Calculated properties

Formula & Space group & System & Theory & Result & expt. \\
\hline
CoMnTe & F-43m & - & r2SCAN & crystal density 8.03 g/cm^3; ΔE vs. competing phases 257 meV per atom; atomization energy per atom 3.56 eV per atom; density of states at the Fermi level 0.41 per eV per atom & - \\
Al8Cd7CaAs8S8 & R3m, No. 160 & - & r2SCAN+rVV10 & heat of formation -0.79 eV per atom & - \\
LiNbMoB6 & R3m & - & r2SCAN & bulk elastic modulus 259 GPa & - \\
BeMn2F6 & Pnma & double counting: following, bands: r2scan, kelvin: 600 & r2SCAN+DMFT at 600 K & proportion of states on the magnetic ions at the poorer edge of the DMFT band gap, defined as 0 if the gap is absent or set by a broad band 89 % & - \\
ordered MgAl2Zr0.5Ti0.5N4 & P1, No. 1 & - & r2SCAN & crystal density 3.62 g/cm^3; ΔE vs. competing phases 92 meV per atom; atomization energy per atom 5.67 eV per atom & - \\
ZnO & I-43m, No. 217 & - & HSE06 & calculated electronic band gap 2.99 eV & ZnO (phase not stated): band gap = 3.4 eV (Zn-excess phosphor) \\
Mn2VS4 & Cmmm & - & PET-OMat, harmonic, on a structure that the potential relaxed and DFT didn't & MLIP-predicted lowest ω_opt(Γ) (< 0 if imaginary) 83 cm^-1; MLIP highest zone-center phonon frequency without the non-analytical correction 317 cm^-1; MLIP-predicted frequency of the softest cell-doubling mode (negative for an unstable mode) -97 cm^-1; MLIP minimum phonon frequency ω_min (negative if imaginary, otherwise 0) -97 cm^-1; maximum phonon frequency (machine-learning potential) 321 cm^-1 & - \\
B3P3N8 & P-1, No. 2 & without spin polarization & HSE06 & V/N 8.2 A^3/atom & - \\